Calculated properties

cubic N2 Sc1 V1 [Fd-3m, No. 227] was studied in PBEsol+DMFT at 600 K, paramagnetic, where its mass enhancement by DMFT equals 1.82, its electronic heat capacity coefficient γ by DMFT, per formula unit equals 10.2 mJ/(mol K²), its largest instantaneous local moment along one axis by DMFT equals 1.84 μB, its paramagnet's largest lasting local moment along one axis by DMFT equals 0.68 μB and its paramagnet's gap by DMFT equals 0.0 eV.
Within r2SCAN, triclinic C3 Nb3 Sc1 [P1, No. 1] is found to have a density of 6.50 g/cm³, a cohesive energy of 7.32 eV/atom and a states at Fermi level of 0.28 per eV per atom.
Mg3Mn2N4 [C2/m] was studied in HSE06, where its largest atomic moment equals 3.24 μB, its magnetisation equals 0.00 T and its lead of parallel spins over the best other order equals -193 meV per magnetic atom.
FePd2Ag [P4/mmm] was studied in r2SCAN, where its formation energy equals 0.0 eV per atom.
Within r²SCAN+rVV10, trigonal Te7 Ti3 [P-3, No. 147] is found to have a net magnetic moment of 0.0 μB per atom.
Within r²SCAN+U, hexagonal RbFeO2 (rubidium ferrite) [P6322, No. 182] is found to have a formation energy of -1.7 eV per atom.
orthorhombic Ga2 O5 Si1 [Cmc21, No. 36] was studied in r2SCAN, where its volume equals 13 Å³ per atom.
rhombohedral N5 Ti4 Y1 [R-3m, No. 166] was studied in r2SCAN, where its density equals 5.62 g/cm³, its energy above competing phases equals 137 meV/atom, its cohesive energy equals 6.49 eV/atom and its states at Fermi level equals 0.13 per eV per atom.